Computed values

## the Σ53 (720)[001] symmetric tilt grain boundary in fcc Rh
RPBE results
remark: the same calculation in r2SCAN missed its lab check
grain-boundary energy, γGB: 1.507 J m-2

## asymmetric 33.6° grain boundary (-2 -13 5)/(-3 -3 2) (Σ33) in bcc Mo
PBEsol results
remark: not checked against measurements
grain-boundary energy γGB: 2.02 J m-2